Simulation summary

We ran ωB97M-V/SMD//B3LYP-D4 with no outer waters on the aqueous equilibrium [Ca(H2O)9]²⁺ + C6H4O2²⁻ ⇌ [Ca(C6H4O2)(H2O)6] + 3 H2O (ligand, in any protonation state: catecholate) (remark: this method missed its lab check; the method's mean absolute error on like measurements is 8.1 log units) and found that its log₁₀ K_bind (25 °C) is 16.4 and its standard Gibbs energy of reaction (Δ_rG°) at 25 °C is -93.8 kJ mol⁻¹.